DFT results

GdRu2B2 (No. 70), (010)-oriented surface, 8.9 Å film by optPBE-vdW => net spin moment 1.4 μ_B/atom